Simulation summary

At the rev-vdW-DF2 level, the step H2* + F* → HF* + H* on Mo(110) with a preadsorbed F coverage of 10.7 nm⁻² (1.12 nm² cell) (remark: the layer has a lower arrangement that the search missed) shows a H–H distance at the transition state (breaking bond) of 1.14 Å, a H-F bond length in the transition state (forming bond) of 1.10 Å, an absolute value of the transition-state imaginary frequency, frozen slab of 311 cm⁻¹, a net Bader charge of the adsorbate at the transition state of -0.53 e and an E_ZPE(TS) − E_ZPE(IS) of -0.06 eV.